Calculated properties

Calculations on KZr₂Ir₂Pt₂AlAs₂ (space group No. 166) with r²SCAN yield a crystallographic density Dx of 9.91 g/cc, a formation energy with respect to competing phases of 91 meV per atom and a DOS at the Fermi level of 0.29 per eV per atom.
Calculations on Ba2La2As3 (space group R-3m) with optB86b-vdW yield a crystallographic density Dx of 4.97 g/cc, a formation energy with respect to competing phases of 62 meV per atom and a DOS at the Fermi level of 0.36 per eV per atom.
Calculations on copper(III) oxide (space group No. 43) with r²SCAN yield a crystallographic density Dx of 5.93 g/cc, a formation energy with respect to competing phases of 73 meV per atom and an atomization energy per atom of 3.81 eV per atom.
Calculations on RuGa₂Al₄ (space group No. 63) with r²SCAN yield a crystallographic density Dx of 5.30 g/cc, a formation energy with respect to competing phases of 65 meV per atom, an atomization energy per atom of 4.05 eV per atom and a DOS at the Fermi level of 0.23 per eV per atom.
With r2SCAN+rVV10, we obtain for ZnSnP2 (space group P-3m1) a crystallographic density Dx of 4.58 g/cc, a formation energy with respect to competing phases of 108 meV per atom, an atomization energy per atom of 3.22 eV per atom and a DOS at the Fermi level of 0.17 per eV per atom. When ZnSnP2 (chalcopyrite, I-42d) is measured, the density is 4.53 g/cm³ (from lattice constants).
With r2SCAN+rVV10, we obtain for BaRh₅Sb₃ (space group No. 63) a crystallographic density Dx of 9.28 g/cc, a formation energy with respect to competing phases of -14 meV per atom, an atomization energy per atom of 5.01 eV per atom and a DOS at the Fermi level of 0.49 per eV per atom.
With GGA-PBEsol, we obtain for W₃Al (space group No. 129) a crystallographic density Dx of 15.59 g/cc, a formation energy with respect to competing phases of 37 meV per atom and a DOS at the Fermi level of 0.54 per eV per atom.
With r²SCAN, we obtain for Y₃Sc₃Ni₂ (space group No. 26) a crystallographic density Dx of 4.58 g/cc, a formation energy with respect to competing phases of 39 meV per atom, an atomization energy per atom of 4.42 eV per atom and a DOS at the Fermi level of 0.94 per eV per atom.
Calculations on CaYO₂ (space group No. 123) with GGA-PBEsol yield a crystallographic density Dx of 5.00 g/cc, a formation energy with respect to competing phases of 60 meV per atom and a DOS at the Fermi level of 0.23 per eV per atom.
With r²SCAN, we obtain for Nd₃Au₃Sb₄ (space group No. 220) a crystallographic density Dx of 9.80 g/cc and a formation energy with respect to competing phases of -59 meV per atom.
With r2SCAN+rVV10, we obtain for BiSb₃Te₆ (space group No. 166) a crystallographic density Dx of 6.66 g/cc, a formation energy with respect to competing phases of -4 meV per atom and an atomization energy per atom of 2.76 eV per atom.
Calculations on Cd2Be3Se5 (space group C2) with r2SCAN+rVV10 yield a crystallographic density Dx of 5.13 g/cc, a formation energy with respect to competing phases of 37 meV per atom and an atomization energy per atom of 3.60 eV per atom.
Calculations on Cd₂SnSiAs₄ (space group No. 82) with r2SCAN+rVV10 yield a crystallographic density Dx of 5.41 g/cc, a formation energy with respect to competing phases of 2 meV per atom and an atomization energy per atom of 3.08 eV per atom.
Calculations on molybdenum monoboride (space group No. 62) with r²SCAN yield a crystallographic density Dx of 8.57 g/cc, a formation energy with respect to competing phases of 42 meV per atom, an atomization energy per atom of 6.39 eV per atom and a DOS at the Fermi level of 0.52 per eV per atom. In experiments on MoB (α, I41/amd), the density is 8.65 g/cm³.
With r²SCAN, we obtain for Os₂Al₂Si (space group No. 139) a crystallographic density Dx of 11.58 g/cc, an atomization energy per atom of 6.08 eV per atom and a DOS at the Fermi level of 0.04 per eV per atom.
Calculations on Ca₆C₃₂F₇ (space group No. 146) with r²SCAN yield a crystallographic density Dx of 2.32 g/cc, a formation energy with respect to competing phases of 71 meV per atom, an atomization energy per atom of 6.79 eV per atom and a DOS at the Fermi level of 0.19 per eV per atom.
Calculations on LiAlSiTe₂Se₂ (space group No. 5) with r2SCAN+rVV10 yield a crystallographic density Dx of 4.06 g/cc, a formation energy with respect to competing phases of 51 meV per atom and an atomization energy per atom of 3.64 eV per atom.
Calculations on sodium bismuth sulfide (space group No. 67) with r2SCAN+rVV10 yield a crystallographic density Dx of 5.28 g/cc, a formation energy with respect to competing phases of -92 meV per atom and an atomization energy per atom of 3.34 eV per atom.
With r²SCAN, we obtain for Ba4Sr5Mn8TiO27 (space group R3m) a crystallographic density Dx of 5.45 g/cc, a formation energy with respect to competing phases of 34 meV per atom and an atomization energy per atom of 5.45 eV per atom.
Calculations on SrZnAsH (space group No. 129) with r²SCAN yield a crystallographic density Dx of 5.03 g/cc, a formation energy with respect to competing phases of 64 meV per atom and an atomization energy per atom of 2.90 eV per atom.
Calculations on La₂NS (space group No. 166) with r²SCAN yield a crystallographic density Dx of 6.15 g/cc, a formation energy with respect to competing phases of 5 meV per atom, an atomization energy per atom of 5.89 eV per atom and a DOS at the Fermi level of 0.40 per eV per atom.
With r²SCAN, we obtain for Li2CuAl3Ge6N12 (space group Pc) a crystallographic density Dx of 4.88 g/cc, a formation energy with respect to competing phases of 21 meV per atom and an atomization energy per atom of 4.76 eV per atom.
With r2SCAN+rVV10, we obtain for Sr8SiTe5Br2 (space group I4/mmm) a crystallographic density Dx of 4.45 g/cc, a formation energy with respect to competing phases of 33 meV per atom and an atomization energy per atom of 4.03 eV per atom.
With r²SCAN, we obtain for Nb₄MoO₁₃ (space group No. 25) a crystallographic density Dx of 4.44 g/cc, a formation energy with respect to competing phases of 27 meV per atom and an atomization energy per atom of 6.48 eV per atom.
With r2SCAN+rVV10, we obtain for TbLu3Br6 (space group P2/m) a crystallographic density Dx of 6.76 g/cc and a formation energy with respect to competing phases of 20 meV per atom.
With r²SCAN, we obtain for Pd₇B₄ (space group No. 14) a crystallographic density Dx of 9.59 g/cc, a formation energy with respect to competing phases of 49 meV per atom, an atomization energy per atom of 5.06 eV per atom and a DOS at the Fermi level of 0.20 per eV per atom.
Calculations on Tl₂Ni₃CoS₆ (space group No. 164) with r²SCAN yield a crystallographic density Dx of 6.35 g/cc, a formation energy with respect to competing phases of 28 meV per atom, an atomization energy per atom of 3.83 eV per atom and a DOS at the Fermi level of 0.40 per eV per atom.
With r²SCAN, we obtain for Ti₄Ni₁₅Si (space group No. 83) a crystallographic density Dx of 8.17 g/cc, a formation energy with respect to competing phases of 11 meV per atom, an atomization energy per atom of 5.11 eV per atom and a DOS at the Fermi level of 0.17 per eV per atom.
With r2SCAN+U, we obtain for brookite titanium dioxide (space group No. 61) a crystallographic density Dx of 4.10 g/cc and a formation energy with respect to competing phases of -147 meV per atom. Experimentally, it has a density of 4170 kg/m³ (brookite).
With r²SCAN, we obtain for YCuMgS₃ (space group No. 62) a crystallographic density Dx of 4.14 g/cc, a formation energy with respect to competing phases of 53 meV per atom and an atomization energy per atom of 4.67 eV per atom.
With r2SCAN+rVV10, we obtain for Ag6Ge2SiS9 (space group Cc) a crystallographic density Dx of 4.94 g/cc, a formation energy with respect to competing phases of 1 meV per atom and an atomization energy per atom of 3.66 eV per atom.
Calculations on SiAs4Se8 (space group F-43m) with r2SCAN+rVV10 yield a crystallographic density Dx of 4.91 g/cc, a formation energy with respect to competing phases of 49 meV per atom and an atomization energy per atom of 3.15 eV per atom.